NbCu₂(11-20) in No. 191, 4.2-Å-thick slab by GGA-PBEsol => surface energy 2.27 J/m2
Zr₂SbP(11-20) in No. 194, 9.5-Å-thick slab by GGA-PBEsol => surface energy 1.76 J/m2
MgCd4Se5 in Cm, (010) surface, 6.4 Å film by r²SCAN => surface energy 0.43 J/m2
Mo₂PtC(10-10) in No. 164, 7.5-Å-thick slab by GGA-PBEsol => surface energy 2.37 J/m2